DFT results

Q: What does r2SCAN + spin-orbit coupling give for holes in Ba2TiSe4 [P21/m]?
A: The Seebeck coefficient α for a doping density of 1e+18/cm³ at 300 K is 629 μV/K, the Seebeck coefficient α for a doping density of 1e+19/cm³ at 300 K is 431 μV/K, the Seebeck coefficient α for a doping density of 1e+20/cm³ at 300 K is 238 μV/K and the Seebeck coefficient α for a doping density of 1e+21/cm³ at 300 K is 67 μV/K.

Q: What does r2SCAN + spin-orbit coupling give for electrons in NaPF6 [Fm-3m]?
A: The Seebeck coefficient α for a doping density of 1e+18/cm³ at 300 K is -438 μV/K, the Seebeck coefficient α for a doping density of 1e+19/cm³ at 300 K is -245 μV/K and the Seebeck coefficient α for a doping density of 1e+20/cm³ at 300 K is -86 μV/K.

Q: What does HSE06 + spin-orbit coupling give for CB electrons in Cu2HgSiSeS3 [Cm, No. 8]?
A: The Seebeck coefficient α for a doping density of 1e+18/cm³ at 300 K is -286 μV/K, the Seebeck coefficient α for a doping density of 1e+19/cm³ at 300 K is -118 μV/K and the Seebeck coefficient α for a doping density of 1e+20/cm³ at 300 K is -36 μV/K.

Task: estimate the r2SCAN + spin-orbit coupling result for holes in the valence band of Ir2Se3 [R-3c, No. 167] (remark: The undoped crystal's own electrons and holes change the coefficient by 10 μV/K or more up to 10¹⁸ per cm³ at 600 K and up to 10¹⁹ at 900 K, and the second set's often at heavier doping and lower temperature too. Those values hang on the gap, and on giving electrons and holes the same relaxation time. r2SCAN usually makes a gap too narrow. HSE06 gives these bands a gap of 1.07 eV).
Answer: Seebeck coefficient α for a doping density of 1e+18/cm³ at 300 K 390 μV/K, Seebeck coefficient α for a doping density of 1e+19/cm³ at 300 K 210 μV/K, Seebeck coefficient α for a doping density of 1e+20/cm³ at 300 K 128 μV/K and Seebeck coefficient α for a doping density of 1e+21/cm³ at 300 K 83 μV/K

Q: What does r2SCAN + spin-orbit coupling give for holes in the valence band of NiPd3S4 [P4_2/m, No. 84] (remark: The undoped crystal's own electrons and holes change the coefficient by 10 μV/K or more up to 10¹⁸ per cm³ at 300 K, up to 10²⁰ at 600 K and up to 10²¹ at 900 K, and the second set's often at heavier doping and lower temperature too. Those values, of which some even have their sign reversed, hang on the gap, and on giving electrons and holes the same relaxation time. r2SCAN usually makes a gap too narrow. HSE06 gives these bands a gap of 1.06 eV)?
A: The Seebeck coefficient α for a doping density of 1e+18/cm³ at 300 K is 477 μV/K, the Seebeck coefficient α for a doping density of 1e+19/cm³ at 300 K is 397 μV/K, the Seebeck coefficient α for a doping density of 1e+20/cm³ at 300 K is 224 μV/K and the Seebeck coefficient α for a doping density of 1e+21/cm³ at 300 K is 115 μV/K.

Task: estimate the HSE06 + spin-orbit coupling result for holes in HfRhBi [F-43m].
Answer: Seebeck coefficient α for a doping density of 1e+18/cm³ at 300 K 492 μV/K, Seebeck coefficient α for a doping density of 1e+19/cm³ at 300 K 298 μV/K, Seebeck coefficient α for a doping density of 1e+20/cm³ at 300 K 130 μV/K and Seebeck coefficient α for a doping density of 1e+21/cm³ at 300 K 38 μV/K

Task: estimate the HSE06 + spin-orbit coupling result for electrons in AgCuInGaTe4 [I-4].
Answer: Seebeck coefficient α for a doping density of 1e+18/cm³ at 300 K -192 μV/K, Seebeck coefficient α for a doping density of 1e+19/cm³ at 300 K -64 μV/K and Seebeck coefficient α for a doping density of 1e+20/cm³ at 300 K -50 μV/K

Q: What does r2SCAN + spin-orbit coupling give for CB electrons in Ca3Ta4O12F2 [R-3m, No. 166]?
A: The Seebeck coefficient α for a doping density of 1e+18/cm³ at 300 K is -552 μV/K, the Seebeck coefficient α for a doping density of 1e+19/cm³ at 300 K is -359 μV/K, the Seebeck coefficient α for a doping density of 1e+20/cm³ at 300 K is -196 μV/K and the Seebeck coefficient α for a doping density of 1e+21/cm³ at 300 K is -75 μV/K.

Task: estimate the r2SCAN + spin-orbit coupling result for holes in the valence band of collinsite (Ca2Mg(PO4)2·2H2O).
Answer: Seebeck coefficient α for a doping density of 1e+18/cm³ at 300 K 656 μV/K, Seebeck coefficient α for a doping density of 1e+19/cm³ at 300 K 458 μV/K, Seebeck coefficient α for a doping density of 1e+20/cm³ at 300 K 265 μV/K and Seebeck coefficient α for a doping density of 1e+21/cm³ at 300 K 100 μV/K

Task: estimate the HSE06 + spin-orbit coupling result for CB electrons in HgZnSeS [R3m, No. 160].
Answer: Seebeck coefficient α for a doping density of 1e+18/cm³ at 300 K -212 μV/K and Seebeck coefficient α for a doping density of 1e+19/cm³ at 300 K -71 μV/K

Task: estimate the HSE06 + spin-orbit coupling result for holes in the valence band of Rb3PdF5 [P4/mbm, No. 127] (remark: The holes are so heavy that they may hop rather than move in bands, which the calculation assumes).
Answer: Seebeck coefficient α for a doping density of 1e+18/cm³ at 300 K 807 μV/K, Seebeck coefficient α for a doping density of 1e+19/cm³ at 300 K 609 μV/K, Seebeck coefficient α for a doping density of 1e+20/cm³ at 300 K 410 μV/K and Seebeck coefficient α for a doping density of 1e+21/cm³ at 300 K 209 μV/K

Task: estimate the HSE06 + spin-orbit coupling result for holes in LaTaO4 [I41/a].
Answer: Seebeck coefficient α for a doping density of 1e+18/cm³ at 300 K 771 μV/K, Seebeck coefficient α for a doping density of 1e+19/cm³ at 300 K 572 μV/K, Seebeck coefficient α for a doping density of 1e+20/cm³ at 300 K 375 μV/K and Seebeck coefficient α for a doping density of 1e+21/cm³ at 300 K 181 μV/K

Task: estimate the HSE06 + spin-orbit coupling result for holes in the valence band of Ba2Y2O5 [C2/m, No. 12].
Answer: Seebeck coefficient α for a doping density of 1e+18/cm³ at 300 K 604 μV/K, Seebeck coefficient α for a doping density of 1e+19/cm³ at 300 K 407 μV/K, Seebeck coefficient α for a doping density of 1e+20/cm³ at 300 K 216 μV/K and Seebeck coefficient α for a doping density of 1e+21/cm³ at 300 K 71 μV/K

Task: estimate the HSE06 + spin-orbit coupling result for CB electrons in LiAuF6 [R-3, No. 148] (remark: The electrons are so heavy that they may hop rather than move in bands, which the calculation assumes).
Answer: Seebeck coefficient α for a doping density of 1e+18/cm³ at 300 K -850 μV/K, Seebeck coefficient α for a doping density of 1e+19/cm³ at 300 K -651 μV/K, Seebeck coefficient α for a doping density of 1e+20/cm³ at 300 K -453 μV/K and Seebeck coefficient α for a doping density of 1e+21/cm³ at 300 K -253 μV/K

Q: What does r2SCAN + spin-orbit coupling give for CB electrons in Cd2OS [I-42d, No. 122] (remark: The undoped crystal's own electrons and holes change the coefficient by 10 μV/K or more up to 10¹⁸ per cm³ at 900 K, and the second set's often at heavier doping and lower temperature too. Those values hang on the gap, and on giving electrons and holes the same relaxation time. r2SCAN usually makes a gap too narrow. HSE06 gives these bands a gap of 1.33 eV)?
A: The Seebeck coefficient α for a doping density of 1e+18/cm³ at 300 K is -220 μV/K, the Seebeck coefficient α for a doping density of 1e+19/cm³ at 300 K is -77 μV/K and the Seebeck coefficient α for a doping density of 1e+20/cm³ at 300 K is -24 μV/K.

Q: What does HSE06 + spin-orbit coupling give for CB electrons in RhAsTe [P2_13, No. 198]?
A: The Seebeck coefficient α for a doping density of 1e+18/cm³ at 300 K is -649 μV/K, the Seebeck coefficient α for a doping density of 1e+19/cm³ at 300 K is -451 μV/K, the Seebeck coefficient α for a doping density of 1e+20/cm³ at 300 K is -256 μV/K and the Seebeck coefficient α for a doping density of 1e+21/cm³ at 300 K is -94 μV/K.

Task: estimate the r2SCAN + spin-orbit coupling result for CB electrons in LaY2TaO7 [Cmcm, No. 63].
Answer: Seebeck coefficient α for a doping density of 1e+18/cm³ at 300 K -620 μV/K, Seebeck coefficient α for a doping density of 1e+19/cm³ at 300 K -423 μV/K, Seebeck coefficient α for a doping density of 1e+20/cm³ at 300 K -236 μV/K and Seebeck coefficient α for a doping density of 1e+21/cm³ at 300 K -71 μV/K

Q: What does r2SCAN + spin-orbit coupling give for electrons in IrSi3P3 [P21]?
A: The Seebeck coefficient α for a doping density of 1e+18/cm³ at 300 K is -534 μV/K, the Seebeck coefficient α for a doping density of 1e+19/cm³ at 300 K is -339 μV/K, the Seebeck coefficient α for a doping density of 1e+20/cm³ at 300 K is -167 μV/K and the Seebeck coefficient α for a doping density of 1e+21/cm³ at 300 K is -57 μV/K.

Task: estimate the r2SCAN + spin-orbit coupling result for holes in the valence band of CuGe2P3 [Cc, No. 9] (remark: The undoped crystal's own electrons and holes change the coefficient by 10 μV/K or more up to 10¹⁸ per cm³ at 300 K, up to 10¹⁹ at 600 K and up to 10²⁰ at 900 K, and the second set's often at heavier doping and lower temperature too. Those values, of which some even have their sign reversed, hang on the gap, and on giving electrons and holes the same relaxation time. r2SCAN usually makes a gap too narrow. HSE06 gives these bands a gap of 0.64 eV).
Answer: Seebeck coefficient α for a doping density of 1e+18/cm³ at 300 K 371 μV/K, Seebeck coefficient α for a doping density of 1e+19/cm³ at 300 K 228 μV/K, Seebeck coefficient α for a doping density of 1e+20/cm³ at 300 K 98 μV/K and Seebeck coefficient α for a doping density of 1e+21/cm³ at 300 K 32 μV/K

Q: What does r2SCAN + spin-orbit coupling give for CB electrons in CdAs2 [I4_122, No. 98] (remark: The undoped crystal's own electrons and holes change the coefficient by 10 μV/K or more up to 10¹⁸ per cm³ at 900 K, and the second set's often at heavier doping and lower temperature too. Those values hang on the gap, and on giving electrons and holes the same relaxation time. r2SCAN usually makes a gap too narrow. HSE06 gives these bands a gap of 0.93 eV)?
A: The Seebeck coefficient α for a doping density of 1e+18/cm³ at 300 K is -348 μV/K, the Seebeck coefficient α for a doping density of 1e+19/cm³ at 300 K is -172 μV/K and the Seebeck coefficient α for a doping density of 1e+20/cm³ at 300 K is -59 μV/K.

Q: What does HSE06 + spin-orbit coupling give for holes in NbPtGa [F-43m]?
A: The Seebeck coefficient α for a doping density of 1e+18/cm³ at 300 K is 422 μV/K, the Seebeck coefficient α for a doping density of 1e+19/cm³ at 300 K is 236 μV/K, the Seebeck coefficient α for a doping density of 1e+20/cm³ at 300 K is 123 μV/K and the Seebeck coefficient α for a doping density of 1e+21/cm³ at 300 K is 55 μV/K.

Q: What does HSE06 + spin-orbit coupling give for CB electrons in Hg2ZnS3 [Cmc2_1, No. 36]?
A: The Seebeck coefficient α for a doping density of 1e+18/cm³ at 300 K is -227 μV/K, the Seebeck coefficient α for a doping density of 1e+19/cm³ at 300 K is -78 μV/K and the Seebeck coefficient α for a doping density of 1e+20/cm³ at 300 K is -22 μV/K.

Q: What does HSE06 + spin-orbit coupling give for CB electrons in Cs2BeF4 [Pnma, No. 62]?
A: The Seebeck coefficient α for a doping density of 1e+18/cm³ at 300 K is -392 μV/K, the Seebeck coefficient α for a doping density of 1e+19/cm³ at 300 K is -202 μV/K and the Seebeck coefficient α for a doping density of 1e+20/cm³ at 300 K is -62 μV/K.

Q: What does r2SCAN + spin-orbit coupling give for electrons in Hf2ZrPd4Sb4 [I-42m] (remark: The undoped crystal's own electrons and holes change the coefficient by 10 μV/K or more up to 10¹⁹ per cm³ at 900 K, and the second set's often at heavier doping and lower temperature too. Those values hang on the gap, and on giving electrons and holes the same relaxation time. HSE06 gives these bands a gap of 0.93 eV)?
A: The Seebeck coefficient α for a doping density of 1e+18/cm³ at 300 K is -574 μV/K, the Seebeck coefficient α for a doping density of 1e+19/cm³ at 300 K is -378 μV/K, the Seebeck coefficient α for a doping density of 1e+20/cm³ at 300 K is -201 μV/K and the Seebeck coefficient α for a doping density of 1e+21/cm³ at 300 K is -72 μV/K.